First-principles data

Task: estimate the DFT-r2SCAN result for ErRbS$_{2}$ in No. 166.
Answer: bulk modulus 48 GPa

Q: What does r2SCAN+rVV10 give for Cs3Ca2Br2Cl5 in I4/mmm?
A: The bulk modulus is 23 GPa.

Experimentally, LaCl3 (P63/m) has a bulk modulus of 30.1 GPa.
Task: estimate the DFT-r2SCAN result for LaCl$_{3}$ (lanthanum chloride) in No. 63.
Answer: bulk modulus 23 GPa

Task: estimate the DFT-r2SCAN result for CsRh4Ge2As in P4/nmm.
Answer: bulk modulus 57 GPa

Task: estimate the DFT-r2SCAN result for Ca7Sc2O10 in Cmcm.
Answer: bulk modulus 127 GPa

Task: estimate the r2SCAN+rVV10 result for AgCuWTe4 in I222.
Answer: bulk modulus 24 GPa

Task: estimate the r2SCAN+rVV10 result for Zn$_{7}$BiO$_{3}$F$_{13}$ in No. 11.
Answer: bulk modulus 121 GPa

Q: What does r2SCAN+rVV10 give for Zn$_{2}$BiLi$_{3}$O$_{6}$ in No. 12?
A: The bulk modulus is 112 GPa.

Q: What does DFT-r2SCAN give for Hf15Ti47TaSi in Pm?
A: The bulk modulus is 116 GPa.

Q: What does r2SCAN+U give for VAl$_{2}$O$_{4}$ in No. 62?
A: The bulk modulus is 166 GPa.

Q: What does DFT-r2SCAN give for Ca10AgO2(PO4)6 in P-3?
A: The bulk modulus is 94 GPa.

Task: estimate the DFT-r2SCAN result for ScAl3N4 in Cmmm.
Answer: bulk modulus 254 GPa

Q: What does r2SCAN+rVV10 give for Cd$_{2}$SCl$_{2}$ in No. 164?
A: The bulk modulus is 33 GPa.

Q: What does DFT-r2SCAN give for Ta3V10S25 in P-3m1?
A: The bulk modulus is 38 GPa.

Q: What does DFT-r2SCAN give for SiOS3 in P31?
A: The bulk modulus is 5 GPa.

Task: estimate the DFT-r2SCAN result for Co$_{2}$TiScSi$_{2}$ in No. 11.
Answer: bulk modulus 149 GPa